Simulation summary

Task: estimate the HSE06 result for the Ge-Cl pair ($\mathrm{Ge_{Si}}$–$\mathrm{Cl_{i}}$) in diamond cubic silicon (overall spin moment 0 μB when the defect charge is +1, 1 μB when it is 0) (remark: the pair isn't bound at some charges; depends on the cell's size; from an extrapolated curve; such barriers missed their lab check, and real ones can be far lower).
Answer: classical barrier for electron capture at charge state +1 (configuration-coordinate diagram) 0.03 eV

Q: What does transition-state theory on PBEsol with r2SCAN+rVV10's prefactor give for a single Pd adatom on 4H-SiC(0001), with one H on each top Si atom (remark: the same calculation in r2SCAN+rVV10 missed its lab check on barriers; only a scale, as the barrier is under 3 kT)?
A: The surface-diffusion hop rate per path, lowest-barrier direction, 250 °C is 1.7e+11 s⁻¹ and the surface-diffusion hop rate per path, lowest-barrier direction, 400 °C is 3e+11 s⁻¹.

Task: estimate the r2SCAN+rVV10 result for the band of the symmetric C-H stretch of CH3 bonded to C (one mode per cell) at the reacting site before the step Et* → CH2=CH2* + H* (earlier: Et is adsorbed alone) on bare Ru(0001) surface (cell covering 1.0 square nanometres) (remark: not checked against measurements).
Answer: IR intensity per cell with the field normal to the surface 15 km/mol

Task: estimate the ωB97X-D3(BJ) result for the post-reaction complex of the gas-phase protolysis WBr4F + HF → WBr3F2 + HBr (doublet).
Answer: H-Br internuclear distance for the bond formed in going from reactants to products 1.43 Å and hydrogen-bromine bond order from Mayer analysis for the bond that the reaction forms 0.94

Q: What does HSE06 give for Se on Zn's site in zinc-blende ZnSe (space group F-43m) (net spin 0 μB at charge 0 and 1 μB at charge -1) (remark: one vibration describes it poorly; from an extrapolated curve; such values missed their lab check)?
A: The Huang-Rhys parameter for charge state -1, from the relaxed geometry of charge state 0 is 100.

Q: What does HSE06 on r2SCAN geometries give for an In atom (bonded to 5 O; 2.95 Å from the defect) at interstitial H (charge +1; as a hydroxyl; nearest metals Ga at 2.3 Å, Ga at 2.4 Å, In at 2.8 Å, Ga at 2.9 Å and In at 3.0 Å) in a-In–Ga–Zn–O with cation ratio In:Ga:Zn = 1:2:1 (remark: such values missed their lab check, which had only other elements; a learned potential made the glass; includes a lasting rearrangement of the glass)?
A: The ¹¹⁵In NQCC (C_Q) is -262 MHz.

Task: estimate the ωB97M-V//ωB97X-D3(BJ) result for the exchange reaction SiHBr$_{3}$(g) + BH$_{3}$(g) → SiH$_{2}$Br$_{2}$(g) + BH$_{2}$Br(g) (remark: not checked against measurements).
Answer: reaction enthalpy ΔH$_{r}$ (298 K) -2.3 kJ/mol, reaction Gibbs energy Δ$_{r}$G at 100 °C and 1 bar -9.8 kJ/mol, reaction Gibbs energy Δ$_{r}$G at 200 °C and 1 bar -11.9 kJ/mol, reaction Gibbs energy Δ$_{r}$G at 300 °C and 1 bar -14.0 kJ/mol and reaction Gibbs energy Δ$_{r}$G at 400 °C and 1 bar -16.1 kJ/mol

Task: estimate the r2SCAN+rVV10 result for a gain peak (mostly the rock of CH3 bonded to N) in the infrared difference spectrum (after less before, reacting groups only, field normal to the surface, 20 cm-1 line width) of the step SiMe3(NMe2) → SiMe3* + NMe2* on bare Cu(110) surface (cell covering 1.1 square nanometres) (remark: not checked against measurements; the product may have lower forms).
Answer: IR intensity gained per cell (single-line equivalent at equal height) 1.1 km/mol

Task: estimate the HSE06-D3(BJ) on r2SCAN+rVV10 geometries result for a heterobilayer with ZrS$_{2}$ on top of polar CuBiP$_{2}$S$_{6}$ (cells: √3×√3 on 1×1, rotation: 30°, strained to fit: polar layer, its dipole: away from ZrS$_{2}$, its contact side: without Cu) (remark: not checked against measurements).
Answer: V(top vacuum) − V(bottom vacuum) -0.311 V

Task: estimate the PBEsol result for polar orthorhombic (Pca21) Hf$_{0.5}$Zr$_{0.5}$O$_{2}$ with S on 1.56% of the anion sites (unstressed, a single quasi-random Hf$_{16}$Zr$_{16}$O$_{63}$S supercell, uniform P reversal in which polar and spacer layers trade places) (remark: not checked against measurements; another path to the same state is lower).
Answer: switching barrier E$_{b}$ 90.1 meV per formula unit

Q: What does HSE06 give for interstitial H in a non-crystalline In-Sn-Zn mixed oxide (In:Sn:Zn = 1:1:1 by moles of metal) (remark: a learned potential made the glass; not checked against measurements; the RPA puts such levels lower in energy; some of its traps are shallow in r2SCAN, and may ionise in a larger cell)?
A: The site-to-site variation (standard deviation) of the +1/-1 defect level is 0.25 eV and the σ of ε(+1/-1) over sites, after any downhill hop at each charge is 0.27 eV.

Q: What does HSE06 give for interstitial H in a non-crystalline In-Sn-Zn mixed oxide (In:Sn:Zn = 3:1:2 by moles of metal) (remark: a learned potential made the glass; not checked against measurements; leaves out levels buried in the valence band; some of its traps are shallow in r2SCAN, and may ionise in a larger cell)?
A: The std. dev. over sites of the occupied Kohn-Sham defect eigenvalue, charge -1, hydroxyl adjacent to two trapped electrons is 0.31 eV.

Task: estimate the r2SCAN+rVV10 result for F$_{2}$ adsorbed on amorphous HfO$_{2}$ with 6.7 F per nm² (molecular adsorption, coverage 0.84 nm⁻²) (remark: partly dissociated, with a bond stretched by over 18%; one small patch, and a learned potential made the glass; the surface is metastable, as it has a lower form; at best metastable, as a reacted form is lower in r2SCAN+rVV10).
Answer: net Bader charge of the adsorbate -0.45 e and change in vacuum level on adsorption 0.35 eV

Q: What does DD-PBE0 on HSE06 geometries give for Ag on Zr's site in monoclinic ZrO2 (space group P21/c) (charge +2, spin 1/2, about C1 symmetry, nucleus: O with 3 Zr at 2.07 to 2.13 Å, 2.67 Å from the atom with the most spin) (remark: a lower, rearranged state exists; the sign means little, as η is near 1)?
A: The quadrupolar coupling constant χ of oxygen-17 is -0.64 MHz.

Task: estimate the r2SCAN result for an O atom (bonded to 1 In and 2 Ga; 3.80 Å from the defect) at an O vacancy (charge 0; the missing O was bonded to 2 In, 1 Ga and 1 Zn; nearest metals In at 1.7 Å, Ga at 1.8 Å, Zn at 2.2 Å, In at 2.4 Å and In at 3.4 Å) in a-In–Ga–Zn–O with cation ratio In:Ga:Zn = 3:2:1 (remark: not checked against measurements; a learned potential made the glass; with the core hole its sign may differ).
Answer: O 1s binding energy shift in the initial-state approximation, relative to the O mean in the pristine film -0.15 eV and ΔE$_{B}$(O 1s, initial state) with respect to the same site in the defect-free cell 0.03 eV

Q: What does r2SCAN give for an O atom (bonded to 1 In, 2 Ga and 1 Zn at 1.90 to 2.39 Å) in a-In–Ga–Zn–O with cation ratio In:Ga:Zn = 1:4:1 (pristine structure from quench run 8) (remark: such values missed their lab check; a learned potential made the glass)?
A: The ¹⁷O NMR quadrupolar coupling parameter C_Q is -3.83 MHz and the electric field gradient asymmetry parameter is 0.85.

Task: estimate the r2SCAN result for vanadium (V, which isn't a vacancy) on Y's site in cubic Y2O3 (space group Ia-3) (on the Y site with 6 O neighbours at a mean 2.28 Å, net spin 2 μB at charge 0 and 3 μB at charge -1) (remark: this method missed its lab check).
Answer: acceptor ionization energy (0/-1) 3.45 eV and charge-state transition level (0/-1) under the CBM 1.22 eV

Q: What does HSE06 on r2SCAN geometries give for an O atom (bonded to 2 Ga and 1 Zn; 3.54 Å from the defect) at an O vacancy with one H 2.5 Å away (charge -1; as H on metal; the missing O was bonded to 1 Ga and 2 Zn; the metals nearest to the vacant site are Ga at 1.6 Å, Zn at 1.7 Å, Zn at 2.2 Å, Ga at 2.9 Å and Ga at 3.3 Å) in non-crystalline Ga-Zn oxide of metal composition Ga:Zn = 1:1 (remark: such values missed their lab check; a learned potential made the glass; metals trap two of the electrons)?
A: The ¹⁷O NMR quadrupolar coupling parameter C_Q is 4.15 MHz.

Task: estimate the HSE06 ΔSCF on r2SCAN+rVV10 geometries result for a C atom (in C2H6Al; bonded to 3 H and Al) of the adsorbed product of the step AlMe3 → AlMe2* + Me* on bare wurtzite ZnO(10-10) (coverage 0.75 per nm²) (remark: not checked against measurements; the product may have lower forms).
Answer: C 1s core-level shift with respect to C bound to 3 H and Al in gaseous TMA -0.77 eV

Q: What does r2SCAN+rVV10 give for a shorted capacitor of polar (Pca21) HfO2 (001) between Au(111) electrodes (8 cation planes thick, fcc Au strained to fit the film, abrupt single-domain model, polarization counted from cubic fluorite) (remark: not checked against measurements; an electrode reconstructed)?
A: The internal electric field along the film normal (positive along the polarization) is 0.9 MV/cm.

Q: What does HSE06 give for a Si vacancy near the interface of SiO2 on 4H-SiC(11-20) (2.3 Å into the 4H-SiC from interface 1, at a site bonded to 4 C) (remark: one site in one model; the defect moves or rebonds away from this site; its rebonding leaves an atom further out short of a bond)?
A: The net spin magnetic moment in charge state +1 is 1 μ_B, the shortest C-C distance across the vacancy in charge state +1 is 1.53 Å and the largest atomic Hirshfeld spin population, on C, charge state +1 is 0.47 μ_B.

Task: estimate the r2SCAN+rVV10//rev-vdW-DF2 result for Al(C$_{2}$H$_{5}$)Br$_{2}$ on the Al-terminated (110) surface of D0₂₃ ZrAl$_{3}$ (remark: the same calculation in rev-vdW-DF2 missed its lab check on binding energies).
Answer: adsorption free energy in the harmonic approximation at 200 °C and 10 Pa -0.82 eV, adsorption free energy in the harmonic approximation at 300 °C and 10 Pa -0.54 eV and adsorption free energy in the harmonic approximation at 400 °C and 10 Pa -0.27 eV

Q: What does r2SCAN give for Mn impurity in MoSi$_{2}$ (molybdenum disilicide) (space group No. 139) (chemical potentials bounded by the elemental phases or spontaneous vacancy formation, competing compounds not considered) (remark: not checked against measurements; may not be converged with the cell's size; this route is in doubt)?
A: The equilibrium interstitial diffusion activation energy Q in the Mo-rich limit, measured from its lowest-energy site is 6.09 eV and the equilibrium interstitial diffusion activation energy Q in the Si-rich limit, measured from its lowest-energy site is 6.77 eV.

Q: What does harmonic transition-state theory on rev-vdW-DF2 give for Ni(CH$_{3}$)Cl* + H* → NiCl* + CH$_{4}$* on Al-terminated NiAl(100) (remark: this method missed its lab check on barriers)?
A: The log10 of the forward rate constant in s⁻¹ at 200 °C, per site at unit coverages is 1.6, the log10 of the forward rate constant in s⁻¹ at 300 °C, per site at unit coverages is 3.7, the log10 of the forward rate constant in s⁻¹ at 400 °C, per site at unit coverages is 5.2 and the log10 of the reverse reaction rate per site in s⁻¹ at unit coverages and 300 °C is 6.0.

Task: estimate the r2SCAN result for an O atom (bonded to 1 Ga and 3 Zn; 3.16 Å from the defect) at an O vacancy with one H 3.7 Å away (charge -1; as H on metal; the missing O was bonded to 2 Ga and 1 Zn; the metals nearest to the vacant site are Zn at 1.4 Å, In at 1.9 Å, Zn at 2.3 Å, Ga at 3.0 Å and Zn at 3.3 Å) in amorphous In-Ga-Zn oxide (In:Ga:Zn = 1:1:2) (remark: not checked against measurements; a learned potential made the glass; metals trap two of the electrons, and in HSE06 such forms are almost never as stable as charge +1; without the cell's charged background, about 0.2 eV higher per unit of positive charge; with the core hole its sign may differ).
Answer: O 1s binding energy shift in the initial-state approximation, relative to the O mean in the pristine film -0.04 eV and ΔE$_{B}$(O 1s, initial state) with respect to the same site in the defect-free cell -0.33 eV

Task: estimate the HSE06 result for the Fe-Mg pair ($\mathrm{Fe_{Ga}}$–$\mathrm{Mg_{Ga}}$) in monoclinic gallia (charge 0, spin 2, on the Ga site with 6 O at a mean 2.00 Å and the Ga site with 6 O at a mean 2.00 Å, about C1 symmetry, nucleus: O with 2 Ga at 1.83 to 1.84 Å and 1 Fe at 1.97 Å, 1.97 Å from the atom with the most spin).
Answer: isotropic hyperfine interaction with the oxygen-17 nucleus -24.0 MHz, anisotropic part b of the ¹⁷O hyperfine interaction (A∥ = a$_{iso}$ + 2b) -3.11 MHz, quadrupolar coupling constant χ of oxygen-17 5.93 MHz, asymmetry parameter η 0.05, local spin population from Voronoi analysis 0.134 electrons and s-orbital spin population in the atom's PAW sphere 0.012 electrons

Task: estimate the ωB97M-V/SMD//B3LYP-D4 result for silicon nitride Si-N scission by OH⁻ with N(CH$_{3}$)$_{4}$⁺ (aqueous, cluster model Si(NH$_{2}$)F$_{2}$-N(SiH$_{3}$)$_{2}$) (explicit solvation by 3 extra waters, 1 molar etchant in preassociated form, associative channel, distinct from the lowest channel identified) (remark: this method missed its lab check; ωB97M-V's Si-N barriers are far below those from measured etch rates).
Answer: Gibbs free energy barrier at 25 °C (largest rise from the reactants or any preceding minimum) 65.1 kJ/mol

Q: What does DD-PBE0 on HSE06 geometries give for the C-H pair ($\mathrm{C_{N}}$–$\mathrm{H_{i}}$) in cubic boron nitride (charge -1, spin 1/2, about Cs symmetry, nucleus: B with 1 C at 1.56 Å and 3 N at 1.58 to 1.59 Å, 2.16 Å from the atom with the most spin) (remark: this charge is never the stable one)?
A: The isotropic component of the boron-11 hyperfine interaction is 26.5 MHz, the axial part b of the boron-11 hyperfine tensor (where A∥ = a + 2b) is 1.85 MHz, the ¹¹B nuclear quadrupole coupling eQV_zz/h is -1.52 MHz and the local spin population from Voronoi analysis is 0.039 electrons.

Task: estimate the rev-vdW-DF2 result for CH$_{3}$CCH on the Al/Cu-terminated (101) facet of the θ phase of CuAl$_{2}$.
Answer: d(C_ads–Al_surf), shortest 2.00 Å, d(C_ads–Cu_surf), shortest 2.15 Å, max. C-H bond length (adsorbate) 1.11 Å and longest intra-adsorbate C-C bond length 1.51 Å

Q: What does r2SCAN give for an In atom (bonded to 6 O; 3.67 Å from the defect) at interstitial H (charge -1; as a hydroxyl; nearest metals Ga at 2.5 Å, Ga at 2.5 Å, Ga at 2.5 Å, Ga at 2.6 Å and In at 2.8 Å) in non-crystalline In-Ga oxide of metal composition In:Ga = 1:2 (remark: not checked against measurements; a learned potential made the glass; metals trap two of the electrons, and in HSE06 such forms are almost never as stable as charge +1; includes a lasting rearrangement of the glass; without the cell's charged background, about 0.2 eV higher per unit of positive charge; with the core hole its sign may differ)?
A: The In 1s binding energy shift in the initial-state approximation, relative to the In mean in the pristine film is 0.55 eV and the ΔE$_{B}$(In 1s, initial state) with respect to the same site in the defect-free cell is 0.21 eV.

Q: What does PBEsol with a finer k-mesh on r2SCAN+rVV10 geometries give for a shorted capacitor of (0001)-oriented wurtzite-type GaN with (001)-oriented, MoO$_{2}$-terminated SrMoO$_{3}$ electrodes (8 cation monolayers, cubic SrMoO$_{3}$ perovskite epitaxially strained to the film, atomically sharp interfaces, single domain) (remark: the same calculation in r2SCAN+rVV10 missed its lab check; a band edge is near the Fermi level in r2SCAN+rVV10, so carriers may spill into the film; includes any change in the interface's bonding)?
A: The electron barrier change ΔΦ$_{n}$ upon polarization switching (away from the electrode minus toward it) is 1.08 eV.

Task: estimate the r2SCAN result for an In atom (bonded to 5 O; to 6 O without the defect; 2.51 Å from the defect) at an O vacancy (charge +2; the missing O was bonded to 3 In and 2 Zn; nearest metals In at 2.3 Å, Zn at 2.5 Å, In at 2.5 Å, Zn at 2.5 Å and In at 2.6 Å) in a-In–Ga–Zn–O with cation ratio In:Ga:Zn = 4:1:1 (remark: not checked against measurements; a learned potential made the glass; includes a lasting rearrangement of the glass; without the cell's charged background, about 0.2 eV higher per unit of positive charge; with the core hole its sign may differ).
Answer: In 1s binding energy shift in the initial-state approximation, relative to the In mean in the pristine film 0.41 eV and ΔE$_{B}$(In 1s, initial state) with respect to the same site in the defect-free cell 0.49 eV